{"compound": "MgZn3O4", "space_group": "Pmm2", "system": "+1.5% biaxial strain in the (001) plane", "method": "SCAN", "electron effective mass [m0]": 0.24}
{"compound": "Mg4CaO5", "space_group": "Immm, orthorhombic", "method": "DFT-PBE", "electron effective mass [m0]": 0.36}
{"compound": "MoS2", "system": "sheet", "method": "RPBE", "electron effective mass [m0]": 0.46}
{"compound": "MgGeO2", "space_group": "Cm", "method": "rev-vdW-DF2", "electron effective mass [m0]": 0.84}
{"compound": "ScGa2AlN4", "space_group": "P3m1, trigonal", "system": "biaxially strained by +3.6% in the (0001) plane, cell otherwise fixed", "method": "DFT-PBE", "electron effective mass [m0]": 0.20}
{"compound": "Sc2GaAlO6", "space_group": "P-6m2, hexagonal", "system": "external pressure of 16 GPa", "method": "RPBE", "electron effective mass [m0]": 0.63}
{"compound": "Se5Te", "space_group": "C2, monoclinic", "system": "biaxially strained by +1.5% in the (010) plane", "method": "PBE+D3(BJ)", "remark": "doubtful: the gap is so narrow that the bands may be inverted", "electron effective mass [m0]": 0.07}
{"compound": "Ga2AlN3", "space_group": "Cmc21, orthorhombic", "system": "biaxially strained by -2.4% in the (001) plane, cell otherwise fixed", "method": "DFT-PBEsol", "electron effective mass [m0]": 0.25}
{"compound": "Na2O (sodium monoxide)", "space_group": "Pn-3m, cubic", "method": "WC", "electron effective mass [m0]": 0.24}
{"compound": "CdTe (cadmium(II) telluride)", "method": "LDA (VWN)", "electron effective mass [m0]": 0.03, "observed": "electron mass = 0.1 m_e (298 K)"}
{"compound": "AlB2N3", "space_group": "Fmm2, orthorhombic", "method": "DFT (r2SCAN)", "electron effective mass [m0]": 0.64}
{"compound": "ordered Hf0.5Ti0.5O2", "space_group": "P-3m1, trigonal", "method": "DFT-PBE", "electron effective mass [m0]": 1.21}
{"compound": "Tl3B2Ta2NbO12", "space_group": "Amm2, orthorhombic", "system": "lattice parameters set to K3B2Ta2NbO12 values", "method": "DFT (r2SCAN)", "electron effective mass [m0]": 0.73}
{"compound": "ordered Mo0.5W0.5S2", "space_group": "P-6m2, hexagonal", "method": "optB88-vdW", "remark": "doubtful", "electron effective mass [m0]": 0.61}
{"compound": "Au3TaSe3S", "space_group": "R3m, rhombohedral", "method": "DFT-PBE", "electron effective mass [m0]": 0.19}
{"compound": "MgZn5O6", "space_group": "R3, rhombohedral", "method": "DFT (r2SCAN)", "electron effective mass [m0]": 0.23}
{"compound": "BaCaZr2O6", "space_group": "P4/mmm, tetragonal", "method": "mBJ", "electron effective mass [m0]": 0.61}
{"compound": "ordered Cd0.5Zn0.5Te", "space_group": "Pmm2, orthorhombic", "system": "biaxially strained by +1% in the (001) plane", "method": "DFT-PBE", "electron effective mass [m0]": 0.06}
{"compound": "cubic barium metatitanate", "space_group": "Pm-3m, cubic", "system": "-0.5% [110] uniaxial strain", "method": "DFT-PBEsol", "electron effective mass [m0]": 0.57, "observed": "unstrained BaTiO3 (P4mm): electron mass = 6.5 m_e"}
{"compound": "GaAlO3", "space_group": "R3c, rhombohedral", "system": "biaxially strained by -3% in the (0001) plane", "method": "PBE+D3", "electron effective mass [m0]": 0.35}
{"compound": "LaYSc2O6", "space_group": "P-3m1, trigonal", "system": "shear strain of +5.4% between the [11-20] and [0001] directions", "method": "r2SCAN+rVV10", "electron effective mass [m0]": 0.93}
{"compound": "In2GeSiO7", "space_group": "Cm", "system": "-1.5% biaxial strain in the (001) plane", "method": "SCAN", "electron effective mass [m0]": 0.32}
{"compound": "Bi3AsO7", "space_group": "P-1, triclinic", "system": "biaxially strained by -0.5% in the (001) plane", "method": "DFT (LDA)", "electron effective mass [m0]": 0.93}
{"compound": "Mg5ZnTe6", "space_group": "P31m, trigonal", "method": "DFT-PBEsol", "electron effective mass [m0]": 0.16}